Simulation summary

We ran LAK on r2SCAN geometries on a Zn atom (neighbours O at 1.88, 1.88 and 1.94 Å; nearest metal Zn at 2.78 Å; 2.52 Å from the defect) at an O vacancy (charge +2; the missing O was bonded to 4 Zn; nearest metals Zn at 2.1 Å, Zn at 2.5 Å, Zn at 2.6 Å, Zn at 2.7 Å and Zn at 3.7 Å) in amorphous In-Zn oxide (In:Zn = 1:5) (remark: such values missed their lab check; a learned potential made the glass; includes a lasting rearrangement of the glass) and found that its nuclear quadrupole coupling constant C_Q of ⁶⁷Zn is 43.6 MHz and its asymmetry parameter of the nuclear quadrupole interaction is 0.38.